With DFT (LDA), we obtain for Ca₂AgCuAs₂ in P-6m2, hexagonal (in the Sr₂AgCuAs₂ lattice) an electronic DOS in a window of about ±0.2 eV centered on the Fermi energy of 0.141 states/eV per atom.

Calculations on C40 VSi2 in P6222 (+0.75% shear strain between [11-20] and [1-100]) with DFT (LDA) yield an electronic DOS in a window of about ±0.2 eV centered on the Fermi energy of 0.585 states/eV per atom, a strain energy of 0.364 meV per atom and a τ of 1.272 GPa.

With DFT (r2SCAN), we obtain for Mg₄IrAgGe₂ in P-6m2, hexagonal an electronic DOS in a window of about ±0.2 eV centered on the Fermi energy of 0.212 states/eV per atom.

With r2SCAN+SOC, we obtain for MnFe2Si in Fm-3m (-0.75% uniaxial strain along [001]) an electronic DOS in a window of about ±0.2 eV centered on the Fermi energy of 0.835 states/eV per atom, a highest spin moment of any atom of 2.821 Bohr magnetons and a maximum magnitude of the site-projected orbital moment of 0.019 Bohr magnetons.

With r2SCAN+SOC, we obtain for Pt3Ag2Cu in P-3m1 (+2% uniaxial strain along [11-20], other dimensions held) an electronic DOS in a window of about ±0.2 eV centered on the Fermi energy of 0.423 states/eV per atom.

With DFT (r2SCAN), we obtain for B11 TiAg in P4/nmm, tetragonal (uniaxial [110] strain of +2.4%, laterally clamped) an electronic DOS in a window of about ±0.2 eV centered on the Fermi energy of 0.388 states/eV per atom, an average v_F of 4.500 10⁵ m/s, a strain energy of 4.442 meV per atom and a uniaxial stress σ (positive in tension) of 3.420 GPa.

Calculations on CuPtNiAl₃ in P4mm, tetragonal with DFT-PBEsol yield an electronic DOS in a window of about ±0.2 eV centered on the Fermi energy of 0.295 states/eV per atom, a Hill shear modulus of 52.19 GPa, a VRH-averaged elastic modulus E of 141.6 GPa, a single-crystal elastic constant C11 of 181.6 GPa, a single-crystal elastic constant C12 of 152.8 GPa and a single-crystal elastic constant C13 of 151.8 GPa.

Calculations on AlW₄ in I4/m, tetragonal with mBEEF yield an electronic DOS in a window of about ±0.2 eV centered on the Fermi energy of 0.466 states/eV per atom.

With hybrid DFT (HSE06), we obtain for NbPt in P4/mmm, tetragonal an electronic DOS in a window of about ±0.2 eV centered on the Fermi energy of 0.401 states/eV per atom and an average v_F of 8.718 10⁵ m/s.

With DFT (r2SCAN), we obtain for Zr3CuAl3Ge2 in P-62m (remark: doubtful: the average over energy may be far from the value at the Fermi level itself, and can even change the other way) an electronic DOS in a window of about ±0.2 eV centered on the Fermi energy of 0.276 states/eV per atom.

With hybrid DFT (HSE06), we obtain for BaCuZn2 in R-3m an electronic DOS in a window of about ±0.2 eV centered on the Fermi energy of 0.507 states/eV per atom and an average v_F of 6.421 10⁵ m/s.

With DFT-PBEsol, we obtain for VCuGa₂ in P4/mmm, tetragonal an electronic DOS in a window of about ±0.2 eV centered on the Fermi energy of 0.352 states/eV per atom, an average v_F of 4.218 10⁵ m/s, a Hill shear modulus of 81.62 GPa, a VRH-averaged elastic modulus E of 207.6 GPa, a single-crystal elastic constant C11 of 245.2 GPa and a single-crystal elastic constant C12 of 100.5 GPa.